Simulation summary

Within DFT (r2SCAN), Ru3Ta4 (P6/mmm) is found to have a N(E) within ~0.2 eV of EF of 1.356 states/eV per atom.

Ag3HfNaTe4 (P-43m) (+1.6% [001] uniaxial strain) was studied in PBEsol0, where its calculated smallest direct gap equals 3.553 eV.